Simulation summary

With r2SCAN, we obtain for fluorine incorporated in place of oxygen in a low-density amorphous InGaZnO4 network (mass density 4.75 g/cm³) (remark: a learned potential made the glass; not checked against measurements; the sites that gave a value needn't be typical) a standard deviation over sites of the reaction energy for filling the O vacancy from ½F2 (charge +2 when empty, +1 when filled, Fermi level at the CBM) of 0.45 eV.